Computed values

Sc3FeGa3Sn2 (P-62m), neutral gallium on the scandium site, cell size N_atoms = 27 by GGA-PBEsol => density of electronic states g(E) within roughly 0.4 eV on either side of the Fermi level 0.439 states/eV per atom
MnCo3Al2 (P-3m1), Si substituting for Al (site 3 of 3), 1 in 12 by r²SCAN => density of electronic states g(E) within roughly 0.4 eV on either side of the Fermi level 0.509 states/eV per atom, spin polarisation near the Fermi level 34.82 %, net spin magnetisation per cell 28 μB, highest spin magnetic moment among all atomic sites 3.184 μB
YScZn6 (P4/mmm), Au substituting for Zn (next to 2 Sc, 2 Y and 10 Zn), 1 in 24 by MS1 => density of electronic states g(E) within roughly 0.4 eV on either side of the Fermi level 0.268 states/eV per atom
NiAs-type SnCu, aluminum on the tin site, 1 out of 16 by HSE => density of electronic states g(E) within roughly 0.4 eV on either side of the Fermi level 0.246 states/eV per atom
Mg3Y3CuSi2 (P-62m), Hf substituting for Y, 1 in 9 by GGA-PBEsol => density of electronic states g(E) within roughly 0.4 eV on either side of the Fermi level 0.430 states/eV per atom
In12SnBi3 (P4/mmm), neutral tin on the bismuth site (site 1 of 2), cell size N_atoms = 32 by rMS-RPBEl (remark: doubtful) => density of electronic states g(E) within roughly 0.4 eV on either side of the Fermi level 0.457 states/eV per atom
Ir5Ge7 (I4mm), neutral iridium on the germanium site (site 3 of 3), cell size N_atoms = 36 by HSE => density of electronic states g(E) within roughly 0.4 eV on either side of the Fermi level 0.287 states/eV per atom
UReO6 (P4/mmm) by GGA-PBEsol => density of electronic states g(E) within roughly 0.4 eV on either side of the Fermi level 0.611 states/eV per atom, excess enthalpy over a mechanical mixture of Pm-3m UO3 and Pm-3m ReO3 145.0 meV per atom
Sr6IrRh (Amm2), neutral Sr vacancy (site 2 of 4), 24-atom cell by HSE => density of electronic states g(E) within roughly 0.4 eV on either side of the Fermi level 0.495 states/eV per atom
ZrNi2Si2 (I4/mmm) by OFR2 => density of electronic states g(E) within roughly 0.4 eV on either side of the Fermi level 0.609 states/eV per atom
RhPt2Cu5 (I4/mmm) by AM05 => density of electronic states g(E) within roughly 0.4 eV on either side of the Fermi level 0.836 states/eV per atom
Co5Ni (P-62m) by OFR2 => density of electronic states g(E) within roughly 0.4 eV on either side of the Fermi level 0.847 states/eV per atom, spin polarisation near the Fermi level -62.33 %, highest spin magnetic moment among all atomic sites 1.668 μB
La2Fe2Al2C (C2/m), potassium on the lanthanum site, 1 out of 8 by HSE => density of electronic states g(E) within roughly 0.4 eV on either side of the Fermi level 0.388 states/eV per atom
TiAg2Al9 (P4/mmm), Mg substituting for Ag, 1 in 8 by SOGGA11 => density of electronic states g(E) within roughly 0.4 eV on either side of the Fermi level 0.414 states/eV per atom
CaCu2Al2 (I4/mmm) by MVS => density of electronic states g(E) within roughly 0.4 eV on either side of the Fermi level 0.436 states/eV per atom
L10 CoPt, rhodium on the platinum site, 1 out of 16 by r2SCAN-L => density of electronic states g(E) within roughly 0.4 eV on either side of the Fermi level 1.024 states/eV per atom, spin polarisation near the Fermi level -56.89 %, net spin magnetisation per cell 36.56 μB, highest spin magnetic moment among all atomic sites 1.927 μB
ordered Ga0.5Al0.5Bi (R3m) by MS-PBEl (remark: doubtful: the k-mesh, or the interpolation on it, may be too coarse) => density of electronic states g(E) within roughly 0.4 eV on either side of the Fermi level 0.096 states/eV per atom
Sc2Fe4SiGeC2 (Amm2) by r²SCAN => density of electronic states g(E) within roughly 0.4 eV on either side of the Fermi level 0.803 states/eV per atom, Voigt–Reuss–Hill shear modulus 84.03 GPa, Young's modulus (Voigt–Reuss–Hill average) 220.3 GPa, excess enthalpy over a mechanical mixture of Cmcm ScFe2SiC and Cmcm ScFe2GeC 26.92 meV per atom, ν_H 0.311, aggregate compressional wave velocity V_P 7.182 km/s
Ir3ZnGa2 (P4/mmm), nickel on the zinc site, 1 out of 4 by BEEF-vdW => density of electronic states g(E) within roughly 0.4 eV on either side of the Fermi level 0.324 states/eV per atom, spin polarisation near the Fermi level -14.47 %, net spin magnetisation per cell 1.147 μB, highest spin magnetic moment among all atomic sites 0.671 μB
Cu2TiTe3, iodine on the tellurium site (next to 3 Cu and 2 Ti) in a sheet, x_I = 8.33% by r²SCAN => density of electronic states g(E) within roughly 0.4 eV on either side of the Fermi level 0.444 states/eV per atom
Fe5CoGe6 (P2/m) by GGA-PBEsol => density of electronic states g(E) within roughly 0.4 eV on either side of the Fermi level 0.792 states/eV per atom, spin polarisation near the Fermi level -50.10 %, highest spin magnetic moment among all atomic sites 1.444 μB
Fe3Co8Ga5 (R-3m), neutral gallium on the iron site (site 1 of 2), cell size N_atoms = 48 by r2SCAN+rVV10 => density of electronic states g(E) within roughly 0.4 eV on either side of the Fermi level 0.525 states/eV per atom, spin polarisation near the Fermi level -18.77 %, net spin magnetisation per cell 45.28 μB, highest spin magnetic moment among all atomic sites 2.996 μB
MgLa2Zn3Al4 (C222), mercury on the aluminum site (site 1 of 3), 1 out of 12 by r²SCAN => density of electronic states g(E) within roughly 0.4 eV on either side of the Fermi level 0.330 states/eV per atom
Sr6NbO8 (I4/mmm), nitrogen on the oxygen site (6-fold site), 1 out of 16 by HSE => density of electronic states g(E) within roughly 0.4 eV on either side of the Fermi level 0.241 states/eV per atom